DFT results

Crystal  Case  Functional  Remark  Result
V_N near the Al₂SiO₅/GaN(0001) interface  1.5-Å depth in GaN relative to interface 1, (0001) (Ga-polar) GaN face adjoining Al₂SiO₅, bonded to 4 Ga atoms  HISS  one site in one model; shallow levels aren't counted; the defect moves or rebonds away from this site; includes a wider rearrangement of the stack  energetically favoured charge state with E_F at the top of the GaN valence band 3 e; thermodynamically stable charge state at E_F = E_CBM in GaN -1 e
substitutional K on the Nb site in amorphous Ni₆₀Nb₄₀  unweighted average over sites  r2SCAN meta-GGA  not checked against measurements; a learned potential made the glass; only 2 sites gave a value  substitutional formation energy referenced to bulk K and bulk Nb 4.49 eV